SrTiO3(110)/SrY2O4(001) interface
functional: r2SCAN+rVV10
ideal work of separation: 1.93 J/m2
minimum interfacial distance: 1.91 Å
interface dipole: 0.807 eV

F-43m ThNiSn(110) on P63mc CdS(11-20)
functional: r2SCAN+rVV10
ideal work of separation: 1.60 J/m2
minimum interfacial distance: 2.29 Å
interface dipole: -1.02 eV

ZrW2(100)/TiSi(110) interface
functional: r2SCAN+rVV10
ideal work of separation: 4.17 J/m2
minimum interfacial distance: 2.44 Å
contact potential difference (CPD): -0.210 eV

LiPb(11-20)/SrIn2P2(0001) interface
functional: r2SCAN+rVV10
remark: this method failed a lab check: work of separation
ideal work of separation: 1.44 J/m2

LaCuO2(01-12)/Ge(100) interface
functional: r2SCAN+rVV10
ideal work of separation: 0.967 J/m2
minimum interfacial distance: 1.89 Å
interface dipole: -1.80 eV

cubic La(111)/cubic TaN(100) interface
functional: r2SCAN+rVV10
ideal work of separation: 2.56 J/m2
minimum interfacial distance: 2.33 Å
contact potential difference (CPD): 0.312 eV

ScSe(100)/Y3Ge5(011) interface, coincidence cell 3
functional: r2SCAN+rVV10
ideal work of separation: 1.06 J/m2
minimum interfacial distance: 2.65 Å
contact potential difference (CPD): -0.916 eV

MgO2H2(0001)/CaMg2Sb2(0001) interface
functional: r2SCAN+rVV10
ideal work of separation: 0.553 J/m2
minimum interfacial distance: 2.18 Å
interface dipole: -3.03 eV

Ag(111)/Pt3Ge(101) interface
functional: r2SCAN+rVV10
ideal work of separation: 2.74 J/m2
minimum interfacial distance: 2.75 Å
contact potential difference (CPD): -0.717 eV

P63/mmc Tl(10-10) on I4/mmm Bi2O2Se(112)
functional: r2SCAN+rVV10
remark: this method failed a lab check: work of separation
ideal work of separation: 0.771 J/m2

MoN(0001) (δ-MoN type) covered by TiN(001)
functional: r2SCAN+rVV10
ideal work of separation: 2.41 J/m2
work of adhesion (lesser of the work of separation and twice the metal surface energy): 2.41 J/m2
wetting angle θ: 69.3 deg
metal–substrate distance: 1.90 Å

Pm-3m BaSnO3(110) on F-43m GaAs(110)
functional: r2SCAN+rVV10
ideal work of separation: 1.40 J/m2
minimum interfacial distance: 1.94 Å
interface dipole: -0.817 eV

I4/mmm VNi3(001) on Pbcn Mo2C(111)
functional: r2SCAN+rVV10
ideal work of separation: 4.82 J/m2
minimum interfacial distance: 1.95 Å
contact potential difference (CPD): 0.692 eV

NbB2(11-20)/Ca2GeO4(100) interface
functional: r2SCAN+rVV10
remark: this method failed a lab check: work of separation
ideal work of separation: 1.44 J/m2

Fddd Ag2SO4(011) on R-3m Ba3V2O8(01-12), fit 2
functional: r2SCAN+rVV10
ideal work of separation: 1.07 J/m2
minimum interfacial distance: 2.09 Å
interface dipole: 1.52 eV

Sn(110)/CrSb(10-10) interface
functional: r2SCAN+rVV10
ideal work of separation: 1.46 J/m2
minimum interfacial distance: 2.76 Å
contact potential difference (CPD): -0.444 eV

tetragonal MoO2(100)/YIr2(110) interface
functional: r2SCAN+rVV10
ideal work of separation: 2.60 J/m2
minimum interfacial distance: 2.13 Å
contact potential difference (CPD): 2.68 eV

Ag(111)/BaMg2As2(10-11) interface, coincidence cell 3
functional: r2SCAN+rVV10
remark: this method failed a lab check: work of separation
ideal work of separation: 0.934 J/m2

bilayer CrOBr
functional: r2SCAN+rVV10
W_sep: 0.259 J/m2
interlayer shear stiffness: 18.0 GPa/nm
interlayer distance between facing atomic planes: 2.90 Å

Tl(0001) on CaF2(110) (fluorite structure)
functional: r2SCAN+rVV10
remark: this method failed a lab check: a work of adhesion's change between two substrates
ideal work of separation: 0.390 J/m2
work of adhesion (lesser of the work of separation and twice the metal surface energy): 0.392 J/m2
wetting angle θ: 99.4 deg

Ge(100)/ZrSe3(001) interface
functional: r2SCAN+rVV10
ideal work of separation: 0.582 J/m2
minimum interfacial distance: 2.45 Å
interface dipole: -0.329 eV

CaS(100)/PdS(001) interface
functional: r2SCAN+rVV10
ideal work of separation: 0.785 J/m2
minimum interfacial distance: 2.33 Å
interface dipole: -1.21 eV

Fm-3m Ir(111) on Pm-3m RuAl(111)
functional: r2SCAN+rVV10
ideal work of separation: 4.91 J/m2
minimum interfacial distance: 2.37 Å
contact potential difference (CPD): 0.927 eV

Ca4Al6O13(100)/CuAlTe2(001) interface
functional: r2SCAN+rVV10
ideal work of separation: 0.735 J/m2
minimum interfacial distance: 1.72 Å
interface dipole: 0.387 eV

R32 Ni3S2(10-11) on Pnma NiGe(001), fit 3
functional: r2SCAN+rVV10
ideal work of separation: 1.57 J/m2
minimum interfacial distance: 2.22 Å
contact potential difference (CPD): 0.182 eV

InP(111)B/InSe(0001) (P-6m2) interface
functional: r2SCAN+rVV10
ideal work of separation: 0.352 J/m2
minimum interfacial distance: 2.69 Å
interface dipole: 0.227 eV

C2/m Al2O3(100) on I-42d MgSiAs2(100)
functional: r2SCAN+rVV10
ideal work of separation: 0.630 J/m2
minimum interfacial distance: 1.80 Å
interface dipole: -1.58 eV

Pd2Si(10-10)/ThSiO4(100) interface
functional: r2SCAN+rVV10
remark: this method failed a lab check: work of separation
ideal work of separation: 1.26 J/m2

Pd3Te2(010)/RuSi(110) interface
functional: r2SCAN+rVV10
remark: this method failed a lab check: work of separation
ideal work of separation: 2.46 J/m2

Ti2AlN(0001)/Pd4Se(100) interface
functional: r2SCAN+rVV10
ideal work of separation: 5.44 J/m2
minimum interfacial distance: 2.58 Å
contact potential difference (CPD): 0.0249 eV

LiBr(100)/ZrMo2O8(001) interface
functional: r2SCAN+rVV10
ideal work of separation: 0.450 J/m2
minimum interfacial distance: 1.95 Å
interface dipole: -0.307 eV

Fm-3m LiF(100) on I4/mmm Bi2O2Te(112)
functional: r2SCAN+rVV10
ideal work of separation: 0.271 J/m2
minimum interfacial distance: 2.66 Å
interface dipole: -0.520 eV